Pmc2_1 InGaN2(010) [wurtzite (10-10)]/Pmc2_1 AlInN2(010) [wurtzite (10-10)] junction
functional: r²SCAN+rVV10
work of interfacial separation: 3.81 J m-2
closest atomic contact across the interface: 2.15 Å
interface dipole potential: 0.11 eV